First-principles data

We ran LDA on Al5As4Sb (I-4, tetragonal) (+0.75% strain applied along the [001] axis) and found that its theoretical band gap is 1.25 eV.
We ran HSEsol on Ga2AlAg3S6 (P31m, trigonal) (ordered, space group P31m, 67% unlike pairs) and found that its theoretical band gap is 1.97 eV.
When Ti2MnRh2PdGa2 (P-4m2) is calculated with HSE12+SOC, the theoretical band gap is 0.00 eV.
When BaCd2 (P6/mmm) is calculated with r²SCAN (remark: doubtful: it relaxed to a cell whose proportions differ from the given one's by over 8%), the theoretical band gap is 0.00 eV.